1. hydroxylated monoclinic HfO2(-111), with 2.3 terminal OH and 2.3 bridging OH per nm², band of the bend of CH bonded to two C and Ru (mixed with the C-C stretch of CH bonded to two C and Ru; the highest in wavenumber of 6 such; 2 modes per cell) at the reacting site after the step O-H* + RuCp2 → O-Ru(C5H5)* + CpH, 1.3 nm² cell: rev-vdW-DF2 (remark: not checked against measurements; the product may have lower forms) integrated IR absorption intensity per cell, polarised along the surface normal 0.2 km/mol
2. clean β-Ga2O3(010) slab, W atom (in F5W; bonded to 5 F, and to 2 O of the surface) of reacted WF6 (split into F5W (on Ga and O) and F (on Ga)), 0.73 nm⁻² coverage: PBEsol ΔSCF on r2SCAN+rVV10 geometries (remark: not checked against measurements; the surface is metastable, as it has a lower form; other products may be lower; less sure, as electrons probably drifted into a level that the hole pulls down; less sure for a transition metal in a compound) W 4f7/2 binding energy shift relative to W bonded to 6 F in gas-phase WF6 -2.85 eV
3. surface obtained by adding 10.1 S atoms per nm² to bare Mo(100), recoil ejection of Mo from the surface, single MD trajectory, 11.1 eV outward normal recoil of Mo (9 Mo-Mo, 4 Mo-S surface bonds, depth 1.56 Å below the top atom), cell area 0.79 nm², 0 K: r2SCAN molecular dynamics surface-normal KE of Mo (t = 107.43 fs) 2.57 eV, surface-normal KE of Mo (t = 132.28 fs) 1.95 eV, surface-normal KE of Mo (t = 157.76 fs) 1.57 eV, surface-normal KE of Mo (t = 187.49 fs) 1.25 eV, surface-normal KE of Mo (t = 221.46 fs) 0.99 eV
4. tetragonal strontium titanate (space group I4/mcm, #140), Pd-on-Ti substitution, charge 0, atom: Sr with 12 O at 2.66 to 2.87 Å and 1 Pd at 3.36 Å, 3.4 Å from the defect: r2SCAN ΔSCF (remark: such values missed their lab check, which had only other elements) Sr 3d core-level shift (CLS) referenced to the ideal bulk crystal 0.05 eV, initial-state contribution to the Sr 3d core-level shift relative to the perfect crystal 0.05 eV, final-state contribution to the Sr 3d core-level shift relative to the perfect crystal 0.00 eV
5. o-Hf0.5Zr0.5O2(100)/a-SiO2 heterostructure, O atom (bonded to 2 Zr at 2.01 to 2.25 Å and 1 Hf at 2.08 Å; 2.4 Å from the defect's centre; 3.1 Å into the orthorhombic Hf0.5Zr0.5O2 from the interface) at an O vacancy (charge +2; 4.5 Å into the orthorhombic Hf0.5Zr0.5O2 from the interface) in a stack: HSE06 (remark: one small model of the interface; the alloy is an ordered stand-in; includes a wider rearrangement of the stack) net charge on O from ground-state IAO population analysis -0.77 e
6. amorphous InGaZnO4 (a-InGaZnO4), Ga atom (bonded to 4 O; 3.74 Å from the defect) at an O vacancy with one H 2.7 Å away (charge -1; as H on metal; the missing O was bonded to 1 In and 3 Zn; the metals nearest to the vacant site are In at 1.4 Å, Zn at 2.2 Å, Zn at 2.4 Å, Zn at 3.0 Å and In at 3.2 Å): r2SCAN (remark: not checked against measurements; a learned potential made the glass; metals trap two of the electrons, and in HSE06 such forms are almost never as stable as charge +1; includes a lasting rearrangement of the glass; without the cell's charged background, about 0.2 eV higher per unit of positive charge; with the core hole its sign may differ) initial-state Ga 1s binding energy relative to the average for gallium in the defect-free film -0.02 eV, initial-state contribution to the Ga 1s binding energy shift, referenced to the same atom with no defect present 0.18 eV
7. Si (001) (2×1 phase, H-capped elsewhere), band of the scissor of BH2 bonded to two Si (one mode per cell) at the reacting site after the step BH3(g) → BH2* + H* (at neighbouring atoms of two dimers in one row (bare Si and bare Si)), in-plane cell area of 2.4 nm²: PBEsol (remark: the product may have lower forms) harmonic wavenumber 1021 cm-1
8. indium zinc oxide (amorphous, 1 In per 3 Zn), O atom (bonded to 1 In and 3 Zn; 3.56 Å from the defect) at an O vacancy (charge +2; the missing O was bonded to 1 In and 4 Zn; nearest metals Zn at 2.0 Å, Zn at 2.1 Å, Zn at 2.3 Å, In at 2.4 Å and Zn at 3.0 Å): r2SCAN (remark: such values missed their lab check; a learned potential made the glass; includes a lasting rearrangement of the glass) ¹⁷O quadrupolar coupling constant C_Q 2.91 MHz, quadrupolar asymmetry 0.55